First-principles data

[GGA-PBEsol] rhombohedral ordered Al0.5In0.5GaO3 (R3), substitutional Cd impurity at the Al site (CdAl), substituted fraction x = 1/4: substitution energy = 7.1 eV
[revPBE] trigonal ordered Ta0.5Nb0.5C (P3m1), substitutional Sc impurity at the Ta site (ScTa), substituted fraction x = 1/9 (remark: doubtful: it includes the strain energy of another functional's geometry): substitution energy = 0.7 eV
[PET-OMAD-S (machine-learned potential)] IrRh2Sn (I4/mmm), Ag substituting for Ir, 1 in 8: substitution energy = 0.0 eV
[rVV10] hexagonal WSeTe (P-6m2), substitutional Nb impurity at the W site (NbW) (next to 6 Te), -0.5% biaxial strain in the (0001) plane, 1/8 doping (remark: doubtful: it includes the strain energy of another functional's geometry): substitution energy = -1.0 eV
[DFT-LDA] trigonal SnWS3Se (P3m1), substitutional Br impurity at the Se site (BrSe), substituted fraction x = 1/4 (remark: doubtful: it includes the strain energy of another functional's geometry): substitution energy = 0.4 eV
[r²SCAN+D3(BJ)] trigonal ordered MoS1.5Te0.5 (P3m1), substitutional Nb impurity at the Mo site (NbMo) (next to 6 S), substituted fraction x = 1/8: substitution energy = -1.1 eV
[r²SCAN] rhombohedral magnesium scandium aluminum oxide (MgScAlO4) (R3m), substitutional Pb impurity at the Al site (PbAl), substituted fraction x = 1/4 (remark: doubtful: it includes the strain energy of another functional's geometry): substitution energy = 8.0 eV
[GGA-PBEsol] spinel MgRh2O4 (Fd-3m), Sb substituting for Mg, 1 in 4: substitution energy = 4.9 eV
[rSCAN] Ge2Si (P3m1), As substituting for Si (site 1 of 2), under +4.5% of biaxial strain in the (0001) plane ({111} on the underlying cubic axes), 1 in 8 (remark: doubtful: it includes the strain energy of another functional's geometry): substitution energy = 0.1 eV
[GGA-PBE] tetragonal Pd8PI (P-4), substitutional Te impurity at the P site (TeP), substituted fraction x = 1/4: substitution energy = 1.6 eV
[WC] rhombohedral CGe2Si5 (R3m), substitutional Ga impurity at the Ge site (GaGe) (site 2 of 2), substituted fraction x = 1/8 (remark: doubtful: it includes the strain energy of another functional's geometry): substitution energy = 0.3 eV
[GGA-PBE] trigonal SnGe3Si8 (P3m1), substitutional Al impurity at the Si site (AlSi) (site 4 of 8), substituted fraction x = 1/24: substitution energy = 0.3 eV
[DFT-LDA] W2MoS4Se2, substitutional Sb impurity at the Se site (SbSe) (next to 2 Mo and 1 W) in a sheet, substituted fraction x = 1/6 (remark: doubtful: it includes the strain energy of another functional's geometry): substitution energy = 2.2 eV
[PET-OMat-S (machine-learned potential)] monoclinic ordered Sc0.25Ga0.25Al0.5N (Pm), substitutional Zn impurity at the Ga site (ZnGa), substituted fraction x = 1/4: substitution energy = 1.9 eV
[GGA-PBE] rhombohedral ordered Mg0.75Zn0.25O (R-3m), substitutional H impurity at the O site (HO) (next to 6 Mg), substituted fraction x = 1/36: substitution energy = 6.3 eV
[GGA-PBE] trigonal ordered AlP0.5As0.5 (P3m1), substitutional Ge impurity at the Al site (GeAl) (next to 3 As and 1 P), substituted fraction x = 1/18: substitution energy = 1.7 eV
[GGA-PBE] cubic ordered In0.75Ga0.25As (P-43m), substitutional Sn impurity at the Ga site (SnGa), substituted fraction x = 1/4 (remark: doubtful): substitution energy = 0.8 eV
[r²SCAN] monoclinic lead tin sulfide (Pb3Sn2S5) (C2/m), substitutional Sb impurity at the S site (SbS) (site 1 of 3), substituted fraction x = 1/15 (remark: doubtful: the cells may differ in a second way, such as a distortion that only some of them made, so their differences needn't come from the stated change): substitution energy = 1.3 eV
[r²SCAN] rhombohedral ordered Hf0.4Zr0.2Ti0.4N (R3m), substitutional Sn impurity at the Zr site (SnZr), substituted fraction x = 1/4 (remark: doubtful: it includes the strain energy of another functional's geometry): substitution energy = 6.8 eV
[GGA-PBEsol] trigonal Si2CGe (P3m1), substitutional As impurity at the C site (AsC) (site 1 of 2), substituted fraction x = 1/8: substitution energy = -0.4 eV
[PET-MAD-S 1.6 (machine-learned potential)] trigonal tantalum niobium carbide (Ta2NbC3) (P-3m1), substitutional Ti impurity at the Nb site (TiNb), substituted fraction x = 1/4: substitution energy = -1.0 eV
[PET-OMat-S (machine-learned potential)] MgCd2Zn3O6 (P3m1), In substituting for Cd (site 2 of 2), 1 in 6: substitution energy = -0.6 eV
[GGA-PBEsol] trigonal HfZr2CN2 (P3m1), substitutional Sn impurity at the Zr site (SnZr) (next to 6 N), substituted fraction x = 1/8: substitution energy = 6.1 eV
[r²SCAN+D3(BJ)] Zr2Ti3N5 (R-3m), Sn substituting for Ti (site 1 of 2), 1 in 12: substitution energy = 6.7 eV
[rev-vdW-DF2] rhombohedral magnesium indium selenide (R-3m), substitutional Ag impurity at the Mg site (AgMg), substituted fraction x = 1/4: substitution energy = 3.0 eV
[PET-OMat-S (machine-learned potential)] cubic zirconium oxide sulfide (P213), substitutional Se impurity at the S site (SeS), substituted fraction x = 1/8: substitution energy = 0.5 eV
[rVV10] triclinic Bi4Sb2STe8 (P-1), substitutional Mg impurity at the Bi site (MgBi) (next to 2 S and 4 Te), substituted fraction x = 1/8: substitution energy = -0.9 eV
[GGA-PBE] ZrTiN2 (R-3m), Sn substituting for Ti, 1 in 7: substitution energy = 6.1 eV
[DFT-LDA] monoclinic ordered CdS0.4Se0.2Te0.4 (Cm), substitutional Br impurity at the Te site (BrTe) (site 2 of 2), substituted fraction x = 1/6 (remark: doubtful: it includes the strain energy of another functional's geometry): substitution energy = -0.2 eV
[PBE+D3(BJ)] rhombohedral potassium mercury phosphide (K4HgP2) (R-3m), substitutional Sr impurity at the K site (SrK) (10-fold site), substituted fraction x = 1/16 (remark: doubtful: it includes the strain energy of another functional's geometry): substitution energy = -0.3 eV
[GGA-PBEsol] cubic Ga4PN3 (P-43m), substitutional Se impurity at the P site (SeP), substituted fraction x = 1/4 (remark: doubtful): substitution energy = -0.1 eV
[GGA-PBEsol] ScInN2 (R-3m), Mg substituting for In, under -2% of biaxial strain in the (0001) plane ({111} on the underlying cubic axes), 1 in 7: substitution energy = -1.3 eV